Computed values

When a Bi substitutional on As in zinc-blende InAs (F4̄3m) (charge state q = 0) is calculated with r²SCAN (remark: the host's gap nearly or wholly closes in this functional), the stretching force constant between bismuth and each of its 4 nearest indium atoms is 5.5 eV/Å².